Calculated properties

wurtzite CdS [P63mc], Pb on Cd's site by r²SCAN+rVV10 => nearest-neighbour distance dNN of Pb (neighbour: S), charge +2 2.51 Å, Pb dopant offset from the lattice site at q = +2 0.02 Å
triclinic ordered GeSe0.75S0.25 [#2], Pb replacing Ge, chemically ordered alloy, 2i lattice site, coordination shell of 1 S and 2 Se with mean radius 2.53 Å by HSE06 => nearest-neighbour distance dNN of Pb (neighbour: S), charge 0 2.76 Å, Pb dopant offset from the lattice site at q = 0 0.27 Å